DFT results

Compound; Case; Functional; Calculated Eg (direct) [eV]
BiSb₃Se₂Te₄; 2D sheet; HSE06@PBE; 1.328